Formula; Space group; System; Method; Remark; Result
GaP; -; carbon interstitial defect, atoms exchanged with reservoirs of the pure elements; r2SCAN with HSE06 band edges; "a lower state may be missing; not checked against measurements"; "ΔH_f (E_F = E_VBM + E_g/2) 4.72 eV; ground-state defect charge for E_F − E_V = E_g/2 0.00 e"
SiCl4 on a fluorinated bixbyite Y2O3(111) slab with 3.1 F in bridging sites per nm²; -; molecular adsorption, coverage 0.52 nm⁻²; HSE06-D3//r2SCAN+rVV10; "not checked against measurements; at best metastable, as a reacted form is lower in r2SCAN+rVV10"; adsorption energy E_ads (negative = exothermic) -1.93 eV
N on O's site in amorphous Ga2O3; -; at an O site originally bonded to Ga at 1.85 Å, Ga at 1.85 Å, Ga at 1.96 Å; r2SCAN; "a learned potential made the glass; not checked against measurements, and a related check on crystals missed; a single hole may be bound too weakly; one site in one model"; U_eff 0.47 eV
gaseous Si(OSiH3)3(SCH2CH3); -; -; ωB97X-D3(BJ); -; μ 1.53 D
(111) surface of copper carrying 1.1 F per nm² on the terrace; -; etch step *CuF + *F → CuF2(g) (the Cu is an adatom, and takes F from the terrace), 0.88 nm² surface cell; r2SCAN+rVV10; "not checked against measurements; a higher saddle may lie on the way; the open-shell product is less sure"; overall barrier including desorption (largest rise from any state to a later one) 3.16 eV
low-density amorphous structure of InGaZnO4 at 5.24 grams per cubic centimetre; -; "In atom (bonded to 5 O; 3.45 Å from the defect) at an O vacancy holding two H (charge +2; as one H on metal and a hydroxyl; the missing O was bonded to 2 In and 1 Ga; nearest metals Ga at 1.8 Å, In at 2.3 Å, In at 2.4 Å, Ga at 3.2 Å and In at 3.4 Å)"; HSE06 on r2SCAN geometries; "such values missed their lab check, which had only other elements; a learned potential made the glass"; C_Q (e²qQ/h) of ¹¹⁵In 194 MHz
the aqueous cleavage of the Ge-H bond of GeH(GeH3)F-H (a cluster model of germanium) by OH⁻; -; 3 further explicit waters, etchant at 1 mol/L, associative path; LC-ωPBE-D3(BJ)/SMD//B3LYP-D4; "this method missed its lab check; in ωB97M-V/SMD it lies below a neighboring minimum, so is no barrier from that side"; Gibbs free energy of TS3 (H transfer) relative to the separated reactants at 25 °C 98.2 kJ/mol
gas-phase dissociative electron attachment e⁻ + HfCl(OEt) → HfCl + OEt⁻; -; -; CCSD(T)//ωB97X-D3(BJ); "not checked against measurements; the spin-orbit correction may lower a closed shell slightly too much"; thermochemical reaction threshold ΔE(0 K) 3.81 eV
isolated HF molecule on unsupported graphene with a V_6 pore (one hexagon removed) lined by 6 N atoms in place of C; -; -; rev-vdW-DF2 on r2SCAN+rVV10 geometries; "r2SCAN+rVV10 missed its lab check on the few such cases measured; partly strain, at r2SCAN+rVV10's lattice constant; only a gas that has settled in a well meets a barrier"; saddle-point energy for passage through the sheet, referenced to the gas phase -0.091 eV
Si(100)-(2×1), with one F on each dimer atom; -; "etch step (*Si)2SiF2 + F2(g) → (*Si)SiF3 + *SiF (F2 breaking the Si-Si back bond; once the site has reacted with 1 F2), 1.18 nm² cell"; HSE06-D3(BJ)//r2SCAN+rVV10; not checked against measurements; "reaction energy relative to the separated reactants -7.19 eV; energy change of reaction from isolated reactants to product, best site found -7.57 eV"
WOI4* on Si-terminated t-WSi2(112); -; -; RPBE//rev-vdW-DF2; "the same calculation in rev-vdW-DF2 missed its lab check; the surface itself rearranges; some starts fell apart, so it may be short-lived"; "E_ads (negative if bound) -1.88 eV; formation energy taking W(s), HI(g), H2O(g) and H2(g) as the reference states -2.95 eV"
tetragonal (P42/nmc) ZrO2 with Ca on 3.12% of the cation sites and compensating vacancies on 1.56% of the O sites; -; clamped to the polar phase's (111) plane at +2% biaxial strain, in its own lowest orientation, one quasi-random Zr31CaO63 cell; LDA; "not checked against measurements; the tetragonal cell is distorted, and is tetragonal only on average"; one third of the trace of the optical dielectric tensor 5.45
interstitial H near the a-Al2O3/a-InGaZn4O7 interface; -; on the a-Al2O3 side, 4.0 Å from interface 1, bonds: 1 O at charge +1, 2 Al at charge -1; r2SCAN; "one site in one model; shallow levels aren't counted"; Fermi-level-independent charge state in the band gap of amorphous InGaZn4O7 1 e
C-type (bixbyite) In2O3(111) without adsorbates; -; Cl atom (bonded to 2 In of the surface) of the adsorbed product of the step HfCl4 → HfCl3* + Cl*, surface coverage 0.56 nm⁻²; r2SCAN ΔSCF on r2SCAN+rVV10 geometries; "its lab check passed, but had no case like this; the product may have lower forms"; Cl 2p3/2 core ionization energy (relative to the vacuum level of the surface with no adsorbate, calibrated using one experimental peak) 203.54 eV
substitutional N on the O site in amorphous In-Ga-O (In:Ga = 1:1); -; at an O site with original In–O bond lengths of 2.05, 2.06 and 2.09 Å; HISS; "a learned potential made the glass; not checked against measurements, and a related check on crystals missed; one site in one model"; "(+/-) CTL below the CBM 0.80 eV; (+/-) CTL above the VBM 2.70 eV"
wurtzite GaN; P63mc; Cr on Ga's site, net spin 2 μB at charge +1 and 3 μB at charge 0; DD-r2SCAN; -; "mass-weighted lattice relaxation ΔQ between the +1 and 0 charge states 1.30 amu^½ Å; max. atomic displacement, +1/0 0.17 angstrom"
the reaction PH2* → PH* + H* on Si-terminated Mo3Si(110); -; -; optB88-vdW//rev-vdW-DF2; not checked against measurements; Δ_rE for separately adsorbed species -0.28 eV
the gas-phase ligand exchange Rh(CH2CHCH2)(CO)2 + SiH3N(CH3)2 → Rh(N(CH3)2)(CO)2 + SiH3CH2CHCH2; -; -; PW6B95-D3(BJ)//ωB97X-D3(BJ); "not checked against measurements; the saddle lies below the separated products"; enthalpy of the singlet transition state relative to the separated reactants at 298 K 120.7 kJ/mol
hexagonal AlN; P63mc; WZ, hydrostatic tensile loading; r2SCAN; -; lowest acoustic tensor eigenvalue ρv² at 12% average linear strain 60.4 GPa
isolated system of one neutral calcium atom and one neutral bismuth atom; -; lowest state found, E(AB) − E(A) − E(B); scalar-relativistic r2SCAN; "not checked against measurements; lacks spin-orbit coupling, which matters here"; "pair potential V(r) at r = 1.8 Å 10.11 eV; pair potential V(r) at r = 2 Å 4.330 eV; pair potential V(r) at r = 2.2 Å 1.457 eV; pair potential V(r) at r = 2.4 Å -0.029 eV; pair potential V(r) at r = 2.6 Å -0.874 eV"
process InH(NH2)(g) + e⁻ → In(NH2)(g) + H⁺(g) + 2e⁻; -; -; r2SCAN-D4//ωB97X-D3(BJ); not checked against measurements; thermochemical reaction threshold ΔE(0 K) 14.79 eV
gas-phase ligand-exchange reaction Al(CH3)2Cl + Si2H6 → AlH(CH3)Cl + CH3SiH2SiH3; -; -; ωB97M-V//ωB97X-D3(BJ); not checked against measurements; enthalpy of the singlet transition state relative to the separated reactants at 298 K 94.7 kJ/mol
polar orthorhombic (Pca21) Hf0.5Zr0.5O2 with S on 6.25% of the anion sites; -; zero stress, one Hf16Zr16O60S4 special quasirandom structure (SQS); r2SCAN; not checked against measurements; one third of the trace of the optical dielectric tensor 5.29
Ba-doped polar orthorhombic HfO2 (Pca2₁) with Ba on 3.12% of cation sites and charge-compensating vacancies on 1.56% of O sites; -; (111) film, +2% biaxial strain, Hf31BaO63 SQS cell, single domain, axis 1 = long axis, axis 3 ∥ P (fluorite reference); r2SCAN; not checked against measurements; "elastic stiffness constant C44 84 GPa; elastic stiffness constant C55 60 GPa; elastic stiffness constant C66 102 GPa"